Task: estimate the rev-vdW-DF2 result for the decomposition step of surface-bound cyclic CH₂CH₂CH₂CH₂CH₂CH₂CHCH to cyclic CH₂CH₂CH₂CHCH₂CH₂CHCH plus adsorbed H on Ir(100) (remark: not checked against measurements).
Answer: reaction energy at infinite separation of the adsorbed species -0.20 eV